formula  symmetry  system  theory  remark  calculated Eg [eV]
MnZn₂N₃  Cmc2₁, no. 36  (100) facet, 9.4 Å film  HSE06  not the ground state  1.15
YbPdBi  F4̄3m, no. 216  -  PBEsol  -  0.00
TaIrO₄  C2/m, no. 12  (100) facet, 5.9 Å film  sX-LDA  -  2.62
BaZnSn₂  Cmcm, no. 63  (001) facet, 9.5 Å film  PBEsol  -  0.00